DFT results

diamond cubic silicon, zinc–fluorine complex (Zn_Si–Fᵢ), charge +1, spin 1, about Cs symmetry, nucleus: Si with 4 Si at 2.34 to 2.36 Å, 6.81 Å from the atom with the most spin, mean of 2 alike; r2SCAN on HSE06 geometries (remark: the ground state is unsure; not fully relaxed; sensitive to the k-mesh; the isotropic part lacks core polarization); A_iso(²⁹Si): -7.44 MHz; ²⁹Si anisotropic hyperfine parameter b (with A∥ = a + 2b): -2.51 MHz
4H-silicon carbide, chromium replacing silicon (Cr_Si), 4H polytype, charge -2, spin 2, on the quasi-cubic site of Si, about C3v symmetry, nucleus: Si with 4 C at 1.81 to 1.90 Å, 3.08 Å from the atom with the most spin, mean of 6 alike; DD-PBE0 on HSE06 geometries (remark: the isotropic part lacks core polarization); A_iso(²⁹Si): -11.0 MHz; ²⁹Si anisotropic hyperfine parameter b (with A∥ = a + 2b): -0.42 MHz